{"compound": "three-N-backbonded Si dangling bond plus SH near the interface between Si3N4 and the polar faces of GaN", "system": "5.1 Å into the amorphous Si3N4 from interface 2, the N face, (000-1), of GaN against Si3N4", "method": "r2SCAN meta-GGA", "remark": "one site in one model; a lower structure may be missing; the passivant also bonds to other atoms; its rebonding leaves an atom further out short of a bond; its depth differs with its charge; the same calculation in HSE06 missed its lab check", "ε(+2/0) − E_VBM, GaN [eV]": 1.28}
{"compound": "Si-on-Ga substitution near the SiO2/polar GaN interfaces", "system": "3.3 Å into the GaN from interface 1, the Ga face, (0001), of GaN against SiO2, at a site bonded to 4 N", "method": "HSE06 hybrid DFT", "remark": "one site in one model; one charge is only metastable; this method missed its lab check", "ε(0/-1) − E_VBM, GaN [eV]": 3.60, "(0/-1) charge transition level below the CBM of GaN [eV]": -0.39, "thermodynamic charge-state transition energy (0/-1) measured from the valence band top of amorphous SiO2 [eV]": 4.62, "trap level (0/-1) below E_C of a-SiO2 [eV]": 2.85}
{"compound": "an O vacancy with added H near the interface of Al2O3 on GaN(0001)", "system": "4.8 Å into the amorphous Al2O3 from interface 1, the Ga face, (0001), of GaN against Al2O3", "method": "r2SCAN meta-GGA", "remark": "one site in one model; one charge is only metastable; the glass itself may hold the carrier; includes a wider rearrangement of the stack; the same calculation in HSE06 missed its lab check", "ε(+1/-1) − E_VBM, GaN [eV]": 2.95, "ε(0/-1) − E_VBM, GaN [eV]": 2.59}
{"compound": "O vacancy with added NH near the interface of Al2SiO5 on GaN(0001)", "system": "0.8 Å into the amorphous Al2SiO5 from interface 1, the Ga face, (0001), of GaN against Al2SiO5", "method": "HISS", "remark": "one site in one model; the same calculation in HSE06 missed its lab check", "ε(+2/0) − E_VBM, GaN [eV]": 1.49}